Computed values

DFT (PBE) run on Zr5Fe4As4 (R3m) finished: E_f = -0.52 eV per atom
DFT (PBE) run on Dy4Fe13B4 (Cmmm) finished: E_f = -0.01 eV per atom
DFT (PBEsol) run on Y4Sc3GaN8 (P2/m) finished: E_f = -1.67 eV per atom
DFT (PBEsol) run on Pb4CCl4 (I4/mmm) finished: E_f = -0.24 eV per atom
DFT (r2SCAN) run on berlinite-type gallium(III) phosphate (remark: doubtful: it includes the strain energy of another functional's geometry) finished: E_f = -2.35 eV per atom [experiment: formation enthalpy = -1413 kJ/mol, or -2.441 eV/atom (trigonal)]
PBE+D3(BJ) run on MoSbF (P-6m2) finished: E_f = -0.39 eV per atom
PBE+D3(BJ) run on KInSn2O6 (P4/mmm) finished: E_f = -1.28 eV per atom
DFT (PBE) run on TiCoGe2 (Pmn21) finished: E_f = -0.22 eV per atom
DFT-LDA run on TlGaF4 (I-4m2) finished: E_f = -2.39 eV per atom
rev-vdW-DF2 run on WSbI (P-6m2) finished: E_f = 0.46 eV per atom
SCAN run on InAlO3 (I4/mcm) finished: E_f = -2.45 eV per atom
revTPSS run on MoSeS (P-3m1) (remark: doubtful: it includes the strain energy of another functional's geometry) finished: E_f = -0.79 eV per atom
PET-OMat-S (machine-learned potential) run on Zn2Mn2N (Cmmm) (remark: doubtful: it relaxed to a cell whose proportions differ from the given one's by over 8%) finished: E_f = 0.29 eV per atom
DFT-LDA run on Ba2ZnTeO6 (Fm-3m) finished: E_f = -2.36 eV per atom
DFT (PBEsol) run on CsGaRe2O6 (P4/mmm) finished: E_f = -1.37 eV per atom
DFT (PBEsol) run on SnGe3 (P3m1) finished: E_f = 0.06 eV per atom